According to RPBE//rev-vdW-DF2, cyclo[CH(SiI2)CHCHCHCH] adsorbed on Si-terminated C49-TiSi2(021) (axes a < c < b) (remark: the same calculation in rev-vdW-DF2 missed its lab check; some starts fell apart, so it may be short-lived) has a formation energy (gas-phase reference states: HI, SiH4, CH4, H2) of 5.84 eV.
According to RPBE//rev-vdW-DF2, CH3C(O)2CHC(CH)O/Mo(110) (remark: the same calculation in rev-vdW-DF2 missed its lab check) has a formation energy referenced to gas-phase CH4, H2O and H2 of 5.33 eV.
At the HSE06 level, an N vacancy near the interface, SiO2 on Si3N4 (5.0 Å inside amorphous Si3N4 from interface 2, site with 3 bonds to Si, E_F set at E_V of amorphous Si3N4, exchange with N2 molecules) (remark: one site in one model; not checked against measurements) shows a ΔH_f (q = +1) of 1.41 eV, a ΔH_f (q = 0) of 3.43 eV and a ΔH_f (q = -1) of 4.38 eV.
At the r2SCAN+rVV10//rev-vdW-DF2 level, Ni(CH3N(CH3)CH2C(CH3)O) adsorbed on Ni/Si-terminated NiSi(010) (axes b < a < c) (remark: the same calculation in rev-vdW-DF2 missed its lab check) shows a ΔE_form, energy zero set by solid Ni and CH4, H2O, NH3 and H2 gases of 2.52 eV.
According to DD-PBE0, F_O in amorphous In-Ga-Zn-O (In:Ga:Zn = 10:1:1) (at an O site originally bonded to In at 2.08 Å, Zn at 2.09 Å, In at 2.11 Å, In at 2.52 Å, Fermi level at the conduction band minimum, against ½F2 and ½O2) (remark: a learned potential made the glass; not checked against measurements; one site in one model; may include the glass's own relaxation; the ion has left its site, so it's more like an interstitial near a neutral vacancy) has a charged-state formation energy (q = -1) of 0.16 eV.
At the optB88-vdW//rev-vdW-DF2 level, further Si atom added to Ru(0001) with an existing Si coverage of 15.7 atoms nm⁻² (slab area 1.02 × 10⁻¹⁴ cm² per cell) (remark: the same calculation in rev-vdW-DF2 missed its lab check on clean surfaces; the layer is metastable) shows a formation energy referenced to gas-phase SiH4 and H2 of -0.38 eV and a change in E_ads with respect to the pristine surface (positive = less strongly bound) of 0.76 eV.
At the DD-PBE0 level, a defect of charge +2 consisting of holes self-trapped as a peroxide in an amorphous oxide of indium, gallium and zinc in the atomic ratio 4:2:3 (E_F at the conduction band minimum, pristine-film reference, on atoms within a few Å of an O site with states at the VBM (original first shell: 1 Zn at 1.91 Å, 2 In at 2.11 and 2.12 Å)) (remark: a learned potential made the glass; not checked against measurements, and a related check on crystals missed; one site in one model) shows a charged-state formation energy (q = +2) of 3.74 eV.
According to r2SCAN+rVV10//rev-vdW-DF2, H adatom on Ir(111) precovered with 21.3 B atoms per nm² (slab area 1.03 × 10⁻¹⁴ cm² per cell) (remark: the same calculation in rev-vdW-DF2 missed its lab check on clean surfaces; the surface itself rearranges; the search may have missed a lower arrangement of the layer) has an E_form (ref. H2(g)) of -1.13 eV and a change in E_ads with respect to the pristine surface (positive = less strongly bound) of -0.51 eV.
According to RPBE//rev-vdW-DF2, CH2OH adsorbed on the Mo/N-terminated (001) surface of β-Mo2N (remark: the same calculation in rev-vdW-DF2 missed its lab check; the program warned about an electronic state) has a formation energy referenced to gas-phase CH4, H2O and H2 of 1.34 eV.
At the HISS level, fluorine incorporated in place of oxygen in the amorphous InGaZnO4 network (at an O site originally bonded to Ga at 1.93 Å, Zn at 1.95 Å, Ga at 1.97 Å, Fermi level at the conduction band minimum, against ½F2 and ½O2) (remark: a learned potential made the glass; not checked against measurements; one site in one model; includes a lasting rearrangement of the glass) shows a charged-state formation energy (q = -1) of 0.01 eV.
At the r2SCAN+rVV10//rev-vdW-DF2 level, Co(PF3)2 adsorbed on Co/Si-terminated CoSi2(110) (remark: the same calculation in rev-vdW-DF2 missed its lab check) shows a formation energy ΔE_f with respect to solid cobalt and gaseous HF, PH3 and H2 of -5.51 eV.
At the r²SCAN level, Cl_O in amorphous In-Ga-Zn-O (In:Ga:Zn = 3:1:1) (averaged over sites, E_F = CBM, ½Cl2 and ½O2 references) (remark: a learned potential made the glass; not checked against measurements; the sites that gave a value needn't be typical; some sites trap no further electrons; some of its traps are shallow in r2SCAN, and may ionise in a larger cell) shows a charged-state formation energy (q = -1) of 3.34 eV.
According to r2SCAN+rVV10//rev-vdW-DF2, Rh(CH3NC(CH3)NCH2)/Rh(111) (remark: the same calculation in rev-vdW-DF2 missed its lab check; the slab's lower magnetic state isn't used) has a formation energy ΔE_f with respect to solid rhodium and gaseous CH4, NH3 and H2 of 5.03 eV.
At the HSE06 (relaxed in HSE06) level, fluorine incorporated in place of oxygen in the amorphous Ga2O3 network (oxygen position formerly bound to four gallium atoms at 1.86, 1.94, 2.05 and 2.08 Å, Fermi level at the bottom of the conduction band, relative to half a molecule each of F2 and O2) (remark: a learned potential made the glass; not checked against measurements; one site in one model; a lower form of another sort isn't counted) shows a charged-state formation energy (q = +1) of 0.47 eV.
According to rev-vdW-DF2, Ni(iPr-amd) adsorbed on Si-terminated NiSi2(111) (iPr-amd: N,N'-diisopropylacetamidinate) (remark: this method missed its lab check) has a formation energy ΔE_f with respect to solid nickel and gaseous CH4, NH3 and H2 of 4.59 eV.
At the r²SCAN level, H_i near the HfO2/SiO2/Si0.75Ge0.25(001) interface (Si0.75Ge0.25 strained to Si) (0.6 Å into the amorphous SiO2 from interface 4, the lower (001) face of Si0.75Ge0.25 against SiO2, bonded to 2 Si at charge +1, bonded to 1 Si at charge -1, Fermi level at the VBM of Si0.75Ge0.25, against H2 molecules) (remark: one site in one model; a lower state of another sort isn't counted; not checked against measurements) shows a ΔH_f (q = 0) of 1.55 eV.
At the r2SCAN+rVV10//rev-vdW-DF2 level, CH3NHC/W(110) (remark: the same calculation in rev-vdW-DF2 missed its lab check) shows a formation energy referenced to gas-phase CH4, NH3 and H2 of 0.99 eV.
According to HSE06, the N_O defect in a-In-Zn-O (In/Zn = 1/3) (substituting for O that had Zn neighbors at 1.98, 2.03 and 2.04 Å and one In at 2.06 Å, Fermi energy at the conduction band edge, with respect to ½N2 and ½O2) (remark: a learned potential made the glass; not checked against measurements, and a related check on crystals missed; a single hole may be bound too weakly; one site in one model) has a charged-state formation energy (q = 0) of 4.83 eV.
According to RPBE//rev-vdW-DF2, cyclo[C(CH3)(SiCl2)CHCHCHCH] adsorbed on Si-terminated ZrSi2(021) (axes c < a < b) (remark: the same calculation in rev-vdW-DF2 missed its lab check) has a formation energy (gas-phase reference states: CH4, SiH4, HCl, H2) of 6.28 eV.
At the r2SCAN+rVV10//rev-vdW-DF2 level, Ti(CH3CH(CH3)O)4(NH3) adsorbed on N/Ti-terminated TiN(100) (remark: the same calculation in rev-vdW-DF2 missed its lab check) shows a ΔE_form, energy zero set by solid Ti and CH4, H2O, NH3 and H2 gases of -0.16 eV.
According to HSE06, interstitial O in a non-crystalline In-Ga-Zn mixed oxide (In:Ga:Zn = 2:1:1 by moles of metal) (at a site where it rests at charge 0 as a peroxide ion, with O bonded to In at 2.25 Å, In at 2.38 Å, In at 2.43 Å, and O bonded to In at 2.27 Å, Ga at 2.34 Å, In at 2.47 Å, Fermi level at the conduction band minimum, against ½O2) (remark: a learned potential made the glass; not checked against measurements, and a related check on crystals missed; a single hole may be bound too weakly; one site in one model; includes a lasting rearrangement of the glass) has a charged-state formation energy (q = -1) of 0.23 eV.
At the optB88-vdW//rev-vdW-DF2 level, OSiO on Al/Sc-terminated Al3Sc(111) (remark: the same calculation in rev-vdW-DF2 missed its lab check) shows a formation energy referenced to gas-phase H2O, SiH4 and H2 of -3.50 eV.
According to RPBE//rev-vdW-DF2, CH3CH2C on Co/Si-terminated CoSi(100) (remark: the same calculation in rev-vdW-DF2 missed its lab check) has a formation energy referenced to gas-phase CH4 and H2 of 3.45 eV.
According to HSE06, N_O in amorphous In-Ga-Zn-O (In:Ga:Zn = 2:1:3) (O site, originally CN = 3 with r(O–Zn) = 1.88, 1.92 Å and r(O–In) = 2.04 Å, E_C − E_F = 0, w.r.t. ½N2 and ½O2) (remark: a learned potential made the glass; not checked against measurements, and a related check on crystals missed; one site in one model) has a charged-state formation energy (q = -1) of 4.33 eV.